Calculations on Bi1 Se1 Th1 (P4/nmm, tetragonal) (same cell size and shape as ThSbSe) with PBEsol yield a density of states within about 0.2 eV of the Fermi energy of 0.562 states/eV per atom. Calculations on tungsten diphosphide (I4/mmm, tetragonal) with PBE yield a density of states within about 0.2 eV of the Fermi energy of 0.517 states/eV per atom and an average electron speed at the Fermi level of 7.167 10⁵ m/s. Calculations on Hf1 N1 Zr1 (Cmmm, orthorhombic) with PW91 yield a density of states within about 0.2 eV of the Fermi energy of 0.459 states/eV per atom. With PBE, we obtain for Al1 Cu1 Ru2 (Pmn2_1, orthorhombic) (+4.5% isotropic strain within the (001) plane) a density of states within about 0.2 eV of the Fermi energy of 0.948 states/eV per atom. Calculations on C5 Hf1 Nb1 Ta3 (Imm2, orthorhombic) with RPBE yield a density of states within about 0.2 eV of the Fermi energy of 0.289 states/eV per atom. With LDA, we obtain for C1 Hf1 N1 Nb1 (R3m, rhombohedral) (+1.5% strain applied along the [1-100] axis) a density of states within about 0.2 eV of the Fermi energy of 0.324 states/eV per atom, an average electron speed at the Fermi level of 6.878 10⁵ m/s, a total energy per atom referenced to zero strain of 3.427 meV/atom and an applied uniaxial stress (σ > 0 for tension) of 6.789 GPa. With r2SCAN, we obtain for Ge4 Ni2 Pd1 Pt1 (Pm, monoclinic) (-1% isotropic strain within the (001) plane) (remark: doubtful: the average over energy may be far from the value at the Fermi level itself, and can even change the other way) a density of states within about 0.2 eV of the Fermi energy of 0.295 states/eV per atom. Calculations on Ag3 Cu3 Sn2 (Pm, monoclinic) with PBEsol yield a density of states within about 0.2 eV of the Fermi energy of 0.283 states/eV per atom. Calculations on platinum silicide (F-43m, cubic) with AM05 yield a density of states within about 0.2 eV of the Fermi energy of 0.403 states/eV per atom, an average electron speed at the Fermi level of 9.571 10⁵ m/s and a total energy with respect to the Pnma structure of 406.5 meV/atom. Calculations on HfMoCN (R3m) (on the lattice of TiMoCN) with PBE yield a density of states within about 0.2 eV of the Fermi energy of 0.327 states/eV per atom and an average electron speed at the Fermi level of 6.008 10⁵ m/s. Calculations on zinc silicon nitride (P-6m2, hexagonal) (P = 1.5 GPa) with LDA yield a density of states within about 0.2 eV of the Fermi energy of 0.361 states/eV per atom and an average electron speed at the Fermi level of 4.082 10⁵ m/s. Calculations on Pd4GeSi (P-6m2) with AM05 yield a density of states within about 0.2 eV of the Fermi energy of 0.513 states/eV per atom. Calculations on MnZnTe2 (R-3m) (+2.4% uniaxial strain along [0001]) with PBEsol yield a density of states within about 0.2 eV of the Fermi energy of 0.510 states/eV per atom, an average electron speed at the Fermi level of 4.904 10⁵ m/s, a spin polarisation near the Fermi level of -2.37 %, a largest atomic spin magnetic moment of 3.539 μ_B, a total energy per atom referenced to zero strain of 2.646 meV/atom and an applied uniaxial stress (σ > 0 for tension) of 1.503 GPa. Calculations on Ir1 O4 Pt1 (P-3m1, trigonal) (-0.8% isotropic strain within the (0001) plane) with LDA yield a density of states within about 0.2 eV of the Fermi energy of 0.437 states/eV per atom. With PBE, we obtain for RuPt (P4/mmm) (on the lattice of FeRu) a density of states within about 0.2 eV of the Fermi energy of 1.027 states/eV per atom and an average electron speed at the Fermi level of 6.290 10⁵ m/s. Calculations on Hf1 Nb1 O6 Pb2 (P4/mmm, tetragonal) with PBE yield a density of states within about 0.2 eV of the Fermi energy of 0.339 states/eV per atom.